Computed values

ordered K<sub>0.5</sub>Na<sub>0.5</sub>TlI<sub>2</sub> (space group P2/m) | r2SCAN | shortest distance from Na to its first shell of neighbours 3.339 Å | longest distance from Na to its first shell of neighbours 3.354 Å